Computed values

r2SCAN run on interstitial C near the interface of SiO2 on the polar faces of 4H-SiC (model 3), 0.6 Å into the amorphous SiO2 from interface 2, the C face, (000-1), of 4H-SiC against SiO2, bonded to 1 C + 1 O at charge +2, bonded to 1 C + 1 H + 1 O + 1 Si at charge -2 (remark: one site in one model; includes a wider rearrangement of the stack; the same calculation in HSE06 missed its lab check) finished: Fermi level above the 4H-SiC VBM at which charge states +2 and 0 have equal formation energy = 0.30 eV